First-principles data

Ta(i) in wurtzite gallium(III) nitride (q = +3) was studied in r2SCAN (remark: metastable, as the same atoms form a lower defect), where its Bader charge on a single Ga atom at 1.2 Å from the defect centre equals 0.86 e, its Bader charge on a single N atom at 1.8 Å from the defect centre equals -1.60 e, its average Bader charge of 2 N atoms 2.1 Å from the defect center equals -1.59 e, its average Bader charge of 2 Ga atoms 2.6 Å from the defect center equals 1.59 e, its average Bader charge of 2 N atoms 2.8 Å from the defect center equals -1.62 e and its average Bader charge of 2 Ga atoms 2.9 Å from the defect center equals 1.56 e.

Within r²SCAN on r²SCAN+rVV10 geometries, a surface Ga atom (bonded to 5 O; 1.8 Å below the adsorbate-free surface's top heavy atom) beside reacted SiH2I2 (split into SiH2 (on O) and 2 × I (on Ga)) on bare β-Ga2O3(010) (coverage 0.73 per nm²) (remark: the surface is metastable, as it has a lower form; other products may be lower) is found to have a ground-state Bader charge of Ga of 1.95 e and a Bader charge on core-ionised Ga, counting the hole's positive charge of 2.31 e.